BaRu₂O₆(11-20) surface (space group P-31m), 10.6-Å-thick slab / DFT-PBEsol / work function: 4.99 eV
MgGa₂(110) surface (space group I4/mmm), 6.4-Å-thick slab / DFT-PBEsol (remark: doubtful) / work function: 3.95 eV
MgSc3Ni2 (space group P4/mmm), (110) surface, 8.9 Å film / MVS / work function: 3.46 eV
FeNi4Al (space group C2/m), (100) surface, 15.2 Å film / DFT-HSE06 (remark: doubtful) / work function: 3.89 eV